{"compound": "clean monoclinic HfO₂(001) surface", "system": "B atom (bonded to 4 H and B; 1.8 Å above the adsorbate-free surface's top heavy atom) of intact adsorbed B2H6, adsorbed at an areal density of 0.95/nm²", "method": "r2SCAN ΔSCF on r2SCAN+rVV10 geometries", "remark": "not checked against measurements; the surface is metastable, as it has a lower form; at best metastable, as a reacted form is lower; a bond of the surface opens", "B 1s core-level shift (CLS) from the line of B with bonds to 4 H and to B in gas-phase B₂H₆ [eV]": -0.45, "initial-state B 1s binding energy shift with respect to B bound to 4 H and another B in gaseous B₂H₆ [eV]": 1.30, "final-state contribution to the B 1s core-level shift relative to B bonded to 4 H and B in gas-phase B₂H₆ [eV]": -1.75}
{"compound": "amorphous SiO2 with 4.1 OH per nm²", "system": "I atom (in I2Ti; bonded to Ti; one of 2 alike) of the adsorbed product of the step O-H* + O-TiI3* → (O)2TiI2* + HI (earlier: TiI4 binds at O-H and loses I as HI), coverage 0.69 per nm²", "method": "r2SCAN ΔSCF on r2SCAN+rVV10 geometries", "remark": "its lab check passed, but had no case like this; one small patch, and a learned potential made the glass; the surface is metastable, as it has a lower form; the product may have lower forms", "I 3d5/2 BE (vs. E_vac of the adsorbate-free surface, one-point calibration to experiment) [eV]": 625.60}
{"compound": "Al–O bond cleavage by HF in the aluminum silicate cluster model Al(OH)₂(H₂O)-OSi(OH)₃ in aqueous solution", "system": "3 extra explicit H2O, [etchant] = 1 M, incoming ligand coordinates to the metal first", "method": "ωB97M-V/C-PCM//B3LYP-D4", "remark": "this method missed its lab check; includes the metal's uptake of water; the metal may hold too few waters; forms with a further bridge, which can be much lower, were left out", "G(reactant complex) − G(separated reactants) at 25 °C [kJ mol⁻¹]": -18.8, "relative free energy of the second transition structure (H transfer) at 25 °C, with the sum of the isolated reactants set to zero [kJ mol⁻¹]": -24.5}
{"compound": "gaseous Rh(Me-amd)(NH2)2(CO)2", "system": "Me-amd: N,N'-dimethylacetamidinate", "method": "ωB97X-D3(BJ)", "net dipole moment [D]": 1.52}
{"compound": "SrTiO₃ in the cubic Pm-3m structure with 6.25% of the Ti atoms replaced by Sb (1.0×10²¹ cm⁻³)", "system": "periodic neutral impurities, r2SCAN lattice of the undoped host, spin-orbit coupling neglected", "method": "r2SCAN", "remark": "the same calculation in HSE06 missed its lab check; forms that distort the whole host were lower", "calculated bandgap shift upon doping, measured between the host-like band edges [eV]": 0.187}
{"compound": "monoclinic ZrO₂", "space_group": "P2₁/c", "system": "C_{O}-C_{O} pair, charge -1, spin 1/2, on the O site with 4 Zr at a mean 2.21 Å and the O site with 3 Zr at a mean 2.09 Å, about C1 symmetry, nucleus: Zr with 5 O at 2.04 to 2.51 Å and 2 C at 2.14 to 2.18 Å, 2.18 Å from the atom with the most spin", "method": "r2SCAN on HSE06 geometries", "remark": "this charge is never the stable one", "Voronoi spin population of the atom [electrons]": 0.017}
{"compound": "hydroxylated alpha-phase Al₂O₃ (0001) with 15.3 × 10¹⁴ bridging OH groups per cm²", "system": "C atom (in a molecule with no bond to the surface; bonded to 3 H and C; one of 6 alike) of intact adsorbed SiH2(NHtBu)2, adsorbed at an areal density of 0.73/nm²", "method": "HSE06 ΔSCF on r2SCAN+rVV10 geometries", "remark": "its lab check passed, but had no case like this", "C 1s BE (vs. E_vac of the adsorbate-free surface, one-point calibration to experiment) [eV]": 289.44}
{"compound": "hexagonal Ge", "space_group": "P6₃/mmc", "system": "hexagonal-diamond structure, in tension along [10-10], other stresses relaxed", "method": "r2SCAN", "ε_trans (⊥ load, ⊥ [-12-10]) at ε_axial = +1% [%]": -0.1, "ε_trans (⊥ load, ⊥ [-12-10]) at ε_axial = +2.5% [%]": -0.2, "ε_trans (⊥ load, ⊥ [-12-10]) at ε_axial = +5% [%]": -0.5, "ε_trans (⊥ load, ⊥ [-12-10]) at ε_axial = +7.5% [%]": -0.7, "ε_trans (⊥ load, ⊥ [-12-10]) at ε_axial = +10% [%]": -1.0, "ε_trans (⊥ load, ⊥ [-12-10]) at ε_axial = +12.5% [%]": -1.4}
{"compound": "Ge migration along the fcc Cu Σ11 (113)[1-10] symmetric tilt GB", "method": "r2SCAN", "remark": "this method missed its lab check", "Ge_Cu–V_Cu pair migration barrier along [1-10] [eV]": 0.43, "Ge_Cu–V_Cu pair migration barrier along [33-2] [eV]": 0.88}
{"compound": "Be-doped antipolar orthorhombic Pbca ZrO₂ with 3.12% Be on the cation sites and 1.56% charge-compensating O vacancies on the O sites", "system": "lattice-matched to the polar phase's (111) plane under 0% biaxial strain, own minimum-energy orientation, cation disorder from a single Zr₃₁BeO₆₃ SQS", "method": "r2SCAN+rVV10", "remark": "not checked against measurements", "energy above the polar Pca2_1 film [meV per formula unit]": -8.1}
{"compound": "MoB", "space_group": "I41/amd", "expt.": "a = 3.11, c = 16.97 Å (α, MoB type)", "method": "PBEsol", "a [Å]": 3.1027, "unit-cell edge length c [Å]": 16.8818}
{"compound": "H-decorated O vacancy near the interface of amorphous Al₂O₃ on amorphous SiO₂", "system": "2.6 Å into the a-Al₂O₃ from interface 1", "method": "r2SCAN", "remark": "one site in one model; the glass itself may hold the carrier; includes a wider rearrangement of the stack; an unsure charge correction; the same calculation in HSE06 missed its lab check", "+1/-1 CTL referenced to the VBM of amorphous Al₂O₃ [eV]": 3.80}
{"compound": "Al(CH₃)₂* → Al(CH₃)* + CH₃* on Rh(100)", "method": "harmonic transition-state theory on rev-vdW-DF2", "remark": "this method missed its lab check on barriers; the saddle is mainly another motion than the bond's breaking", "log10(k_f/s⁻¹) at 200 °C": 11.2, "log10(k_f/s⁻¹) at 300 °C": 11.3, "log10(k_f/s⁻¹) at 400 °C": 11.4, "log10(k_rev/s⁻¹) at 300 °C, per site at unit coverages": 4.8}
{"compound": "hexagonal WC", "space_group": "P-6m2", "system": "point defect Cr_{W}", "method": "r2SCAN", "remark": "not checked against measurements", "dissolution energy of Cr with elemental bulk Cr and W as reference states [eV]": 1.04}
{"compound": "cubic ScAl", "space_group": "Pm-3m", "system": "point defect Ti_{Al}, chemical-potential range limited by precipitation of the pure elements or by vacancies forming spontaneously, without other compounds as competing phases", "method": "PBEsol on r2SCAN geometries", "remark": "not checked against measurements", "dissolution energy of Ti from bulk Ti (Sc-rich) [eV]": -0.31, "dissolution energy of Ti from bulk Ti (Al-rich) [eV]": 0.62}
{"compound": "rhombohedral perovskite LaAlO₃", "system": "point defect Mg_{Al}", "method": "HSE06", "remark": "a lower state may be missing; a charge may not be stable; not checked against measurements", "emission bandwidth at room temperature for electron capture by a center of charge 0 [eV]": 0.58}
{"compound": "bulk crystalline SnF₄", "space_group": "I4/mmm", "system": "etch reaction SnF4(s) + 4 HNMe2(g) → Sn(NMe2)4(g) + 4 HF(g)", "method": "HSE06-D3(BJ)//r2SCAN+rVV10", "remark": "only r2SCAN+rVV10 has a lab check's verdict", "overall reaction energy per atom removed [eV]": 3.77}
{"compound": "adlayer of IrCp on Ir(100)", "system": "cell cross-section 1.86 nm^2", "method": "rev-vdW-DF2", "Φ at 2.1 adsorbates per nm² [eV]": 4.02, "mean atoms-in-molecules (Bader) net charge per adsorbate at 2.1 per square nanometre [e]": 0.14, "Φ at 2.7 adsorbates per nm² [eV]": 3.90, "mean atoms-in-molecules (Bader) net charge per adsorbate at 2.7 per square nanometre [e]": 0.10, "Φ at 3.2 adsorbates per nm² [eV]": 3.81, "mean atoms-in-molecules (Bader) net charge per adsorbate at 3.2 per square nanometre [e]": 0.08}
{"compound": "cubic AuAl₂", "space_group": "Fm-3m", "system": "Br at a vacancy trap on the Au sublattice, Br in 8-fold Al coordination", "method": "RPBE on rescaled r2SCAN geometries", "remark": "not checked against measurements; the lowest interstitial has a host atom off its site, which may take a high barrier to reach; in the undisturbed crystal it would dissolve less, bind to vacancies much more strongly and perhaps move faster", "binding energy E_b between the vacancy and the Br interstitial (zero-point vibrations omitted, positive if binding is favourable) [eV]": 2.63, "energy released when the vacancy captures an interstitial Br atom (positive if exothermic, with r²SCAN zero-point correction) [eV]": 2.64}
{"compound": "HfZrO₄", "space_group": "P-1", "system": "point defect Coᵢ, chemically ordered alloy, growth conditions giving the lowest formation energy, Δμ(Co) = 0 eV with respect to elemental Co", "method": "r2SCAN with HSE06 band edges", "remark": "a lower state may be missing; an unsure finite-size correction; not checked against measurements", "formation energy at the VBM for charge state +4 [eV]": -5.21}
{"compound": "amorphous indium gallium zinc oxide (In:Ga:Zn = 3:1:1 in atomic ratio) with interstitial fluorine", "system": "mean over 5 sites with 3 In around the defect's anion", "method": "HSE06", "remark": "a learned potential made the glass; not checked against measurements; a lower hop is often missed; one hop doesn't show how mobile it is", "minimum single-hop activation energy for F migration, q = -1 [eV]": 0.84}
{"compound": "Si₃N₄ on polar Al₀.₂₅Ga₀.₇₅N surfaces", "system": "Si atom (bonded to 4 N at 1.66 to 1.87 Å; 1.8 Å from the defect's centre; 2.9 Å into the amorphous Si3N4 from the interface at the N face (000-1) of Al0.25Ga0.75N) at an N vacancy (charge +1; 2.3 Å into the amorphous Si3N4 from the interface at the N face (000-1) of Al0.25Ga0.75N) in a stack", "method": "PBEsol ΔSCF on HSE06 geometries", "remark": "atoms' shifts narrowly missed their lab check; one small model of the interface; includes a wider rearrangement of the stack; a bond of the stack has broken; a lower structure may be missing; the frozen core made Si's shifts 12% too large in test molecules", "Si 2p core-level shift relative to the same atom in the defect-free structure [eV]": -0.01, "initial-state term of ΔE_B(Si 2p) relative to the same atom in the defect-free model [eV]": -0.27, "final-state term of ΔE_B(Si 2p) relative to the same atom in the defect-free model [eV]": 0.26}
{"compound": "cubic RuAl", "space_group": "Pm-3m", "system": "freestanding 1.83-nm-diameter nanowire oriented along the [110] direction, modeled as a periodic Al₄₂Ru₄₂ cell of 84 atoms", "method": "PBEsol on rescaled r2SCAN geometries", "remark": "functionals differ widely on its moments", "N(E_F) [states/(eV atom)]": 0.916}
{"compound": "wurtzite GaN", "space_group": "P6₃mc", "system": "Li_{Ga}-Fe_{Ga} pair, charge 0, spin 5/2, about C1 symmetry, nucleus: Fe with 4 N at 1.85 to 1.95 Å, part of the defect and with the most spin", "method": "HSE06", "remark": "transition-metal guests' couplings missed their lab check; the ground state is unsure; may be spin-contaminated; the orbital term is left out, and may be large", "A_iso(⁵⁷Fe) [MHz]": -12.7, "⁵⁷Fe dipolar hyperfine parameter A_dip (A∥ = A_iso + 2A_dip) [MHz]": -1.12}
{"compound": "HF/GeO₂(110) (rutile, 2.8 molecules nm⁻² adsorbed on the clean surface)", "system": "1.07 nm^2 surface supercell", "method": "HSE06//r2SCAN+rVV10", "remark": "sensitive to the slab's thickness", "vacuum-level shift ΔE_vac from the unmodified surface, with the slab-interior potential as reference [eV]": -0.21}
{"compound": "cubic Y2O3", "space_group": "Ia-3", "system": "Al on Y's site next to a vacancy of O, charge -1, spin 1/2, on the Y site with 6 O at a mean 2.28 Å, about C1 symmetry, nucleus: O with 1 Al at 1.80 Å and 3 Y at 2.30 to 2.39 Å, 4.39 Å from the atom with the most spin", "method": "HSE06", "¹⁷O A-tensor eigenvalue of smallest magnitude [MHz]": -9.52, "principal component of A(¹⁷O) with the second-largest magnitude [MHz]": -11.2, "principal component of A(¹⁷O) with the largest absolute value [MHz]": -22.2, "core-polarisation term of the isotropic ¹⁷O HFCC [MHz]": 2.19}
{"compound": "elementary step CH₃CH(CH₃)OH* → CH₃CH(CH₃)O* + H* on the Ru(0001) surface precovered by 1.9 chd nm⁻²", "system": "1.59 nm² cell, chd: 1,3-cyclohexadiene", "method": "r2SCAN+rVV10//rev-vdW-DF2", "remark": "the same calculation in rev-vdW-DF2 missed its lab check on clean surfaces' barriers", "E_TS − E_IS, with the adsorbed reactant as initial state [eV]": 0.33}
{"compound": "two-atom system of uncharged Lu and Pb in free space", "system": "lowest electronic state found, relative to the separated-atom limit", "method": "scalar-relativistic Hartree-Fock", "remark": "not checked against measurements; lacks spin-orbit coupling, which matters here", "interatomic potential at 2 Å [eV]": 7.144, "interatomic potential at 2.2 Å [eV]": 2.967, "interatomic potential at 2.4 Å [eV]": 0.422, "interatomic potential at 2.6 Å [eV]": -0.902}
{"compound": "amorphous indium zinc oxide with an atomic In:Zn ratio of 2:1", "system": "O atom (bonded to 3 In; 3.03 Å from the defect) at an O vacancy (charge +2; the missing O was bonded to 2 In and 1 Zn; nearest metals In at 2.1 Å, Zn at 2.4 Å, In at 3.0 Å, Zn at 3.0 Å and In at 3.2 Å)", "method": "r2SCAN", "remark": "such values missed their lab check; a learned potential made the glass; includes a lasting rearrangement of the glass", "C_Q(¹⁷O) [MHz]": 4.56, "electric field gradient asymmetry parameter": 0.28}
{"compound": "amorphous indium zinc oxide with an atomic In:Zn ratio of 1:1", "system": "O atom (bonded to 3 In and 1 Zn; 2.49 Å from the defect) at interstitial H (charge -1; as a hydroxyl; nearest metals In at 2.5 Å, In at 2.7 Å, In at 2.8 Å, In at 2.8 Å and In at 3.1 Å)", "method": "r2SCAN", "remark": "not checked against measurements; a learned potential made the glass; it may ionize in a larger cell; metals trap two of the electrons, and in HSE06 such forms are almost never as stable as charge +1; without the cell's charged background, about 0.2 eV higher per unit of positive charge; with the core hole its sign may differ", "initial-state chemical shift of the O 1s binding energy from its mean in the defect-free film [eV]": -0.35, "initial-state ΔBE(O 1s) vs. the same atom without the defect [eV]": -0.11}
{"compound": "Si-O bond-breaking step in wet etching of SiO₂ (modeled by the Si(OSiH₃)₂(OH)-OH cluster) by liquid water", "system": "associative mechanism, in pure water, 3 extra water molecules treated explicitly", "method": "ωB97M-V/C-PCM//B3LYP-D4", "remark": "this method missed its lab check", "G(reactant complex) − G(separated reactants) at 25 °C [kJ mol⁻¹]": 11.7, "Gibbs free energy of the first transition state (Si-O bond formation) relative to the separated reactants at 25 °C [kJ mol⁻¹]": 53.3, "relative free energy ΔG of the adduct IM1 at 25 °C (separated reactants taken as zero) [kJ mol⁻¹]": 49.0, "second-intermediate free energy referenced to the free reactants (adduct, 25 °C) [kJ mol⁻¹]": 95.8, "G(INT3, adduct) − G(separated reactants) at 25 °C [kJ mol⁻¹]": 51.7, "G_rel of the product complex (25 °C, reference: infinitely separated reactants) [kJ mol⁻¹]": 12.5}
{"compound": "second activated complex formed when an aqueous NH₂O⁻ ion cleaves the germanium–silicon bond of the SiGe model compound Ge(SiH₃)₃-SiH₃", "system": "3 further explicit waters, etchant at 1 mol/L, direct path with no adduct; at this point: Ge-O forms and H transfer", "method": "B3LYP-D4/C-PCM", "Ge–Si(leaving group) distance [Å]": 4.643, "imaginary frequency magnitude [1/cm]": 1178, "interatomic distance r(Ge-O) for the developing bond [Å]": 2.563, "entering group–reaction centre–leaving group angle [°]": 39}